DFT results

Zr<sub>2</sub>TiO<sub>6</sub> (No. 14) by r2SCAN => magnetic moment per atom 0.00 μB/atom